DFT results

With ωB97M-V/C-PCM//B3LYP-D4, we obtain for the aqueous cleavage of the Ge-O bond of Ge(OGeH3)2(OH)-OGeH3 (a cluster model of GeO2) by HCl (3 further explicit waters, etchant at 1 mol/L, its parts already together, associative path) (remark: this method missed its lab check; the change with temperature is unreliable) a log10 of the Eyring rate per bond in s⁻¹ (80 °C, 1 mol/L of preassociated etchant) of 8.8.
With r2SCAN-D4/SMD//B3LYP-D4, we obtain for cleavage of the Si-Si linkage in the Si cluster model Si(OH)3-Si(OH)3 by aqueous F⁻ (3 further explicit waters, etchant at 1 mol/L, associative path) (remark: this method missed its lab check; the change with temperature is unreliable) a log10 of the Eyring rate per bond in s⁻¹ (80 °C, 1 mol/L of etchant) of 1.3.
With r2SCAN-D4/SMD//B3LYP-D4, we obtain for the cleavage of the Ti–O bond by HCl in water for the Ti(OH)2F-OTi(OH)3 cluster model of TiO2 (3 further explicit waters, etchant at 1 mol/L, its parts already together, a path on which the metal first binds the new group) (remark: this method missed its lab check; the change with temperature is unreliable; a lower path may exist; the metal has fewer neighbors than in many solids, so may react far more easily than its film; the metal may hold too few waters; ωB97M-V's barriers on metals are below measured ones; forms with a further bridge, which can be much lower, were left out) a log10 of the Eyring rate per bond in s⁻¹ (80 °C, 1 mol/L of preassociated etchant) of 6.0.
With LC-ωPBE-D3(BJ)/SMD//B3LYP-D4, we obtain for the aqueous cleavage of the Ge-Ge bond of GeH3-GeH3 (a cluster model of germanium) by HF2⁻ with NH4⁺ (3 further explicit waters, etchant at 1 mol/L, its parts already together, direct path with no adduct) (remark: this method missed its lab check; the change with temperature is unreliable; ωB97M-V's barriers for Ge and SiGe are far above those from measured etch rates) a log10 of the Eyring rate per bond in s⁻¹ (80 °C, 1 mol/L of preassociated etchant) of -11.7.
Calculations on the cleavage of the Zr–O bond by H3PO4 in water for the ZrF3-OZr(OH)3 cluster model of ZrO2 (3 further explicit waters, etchant at 1 mol/L, a path on which the metal first binds the new group) with ωB97M-V/C-PCM//B3LYP-D4 (remark: this method missed its lab check; the change with temperature is unreliable; the metal has fewer neighbors than in many solids, so may react far more easily than its film; the metal may hold too few waters; ωB97M-V's barriers on metals are below measured ones; forms with a further bridge, which can be much lower, were left out) yield a log10 of the Eyring rate per bond in s⁻¹ (80 °C, 1 mol/L of etchant) of 4.5 and a log10 of the Eyring rate per bond in s⁻¹ (160 °C, 1 mol/L of etchant) of 6.0.
Calculations on the oxidation of the Ge–Si bond in the SiGe cluster model GeH2(SiH3)-SiH3 by Br2 in aqueous solution (3 further explicit waters, etchant at 1 mol/L, one-step oxidation) with ωB97M-V/C-PCM//B3LYP-D4 (remark: this method missed its lab check; the change with temperature is unreliable; ωB97M-V's barriers for Ge and SiGe are far above those from measured etch rates) yield a log10 of the Eyring rate per bond in s⁻¹ (80 °C, 1 mol/L of etchant) of -5.1.
With PBE0-D3(BJ)/SMD//B3LYP-D4, we obtain for the aqueous cleavage of the Ti-O bond of TiF3-OTi(OH)3 (a cluster model of TiO2) by acid hydrolysis with H3O⁺ (3 further explicit waters, etchant at 1 mol/L, hydrolysis) (remark: this method missed its lab check; the change with temperature is unreliable; the metal has fewer neighbors than in many solids, so may react far more easily than its film; the metal may hold too few waters; ωB97M-V's barriers on metals are below measured ones; forms with a further bridge, which can be much lower, were left out) a log10 of the Eyring rate per bond in s⁻¹ (80 °C, 1 mol/L of etchant) of 5.2 and a log10 of the Eyring rate per bond in s⁻¹ (160 °C, 1 mol/L of etchant) of 6.3.
Calculations on the cleavage of the Ga–N bond by HF in water for the Ga(NH2)2(NH3)-NHGa(NH2)2(NH3) cluster model of GaN (3 further explicit waters, etchant at 1 mol/L, a path on which the metal first binds the new group) with PBE0-D3(BJ)/SMD//B3LYP-D4 (remark: this method missed its lab check; the change with temperature is unreliable; the metal has fewer neighbors than in many solids, so may react far more easily than its film; the metal may hold too few waters; ωB97M-V's barriers on metals are below measured ones; forms with a further bridge, which can be much lower, were left out) yield a log10 of the Eyring rate per bond in s⁻¹ (80 °C, 1 mol/L of etchant) of 2.5.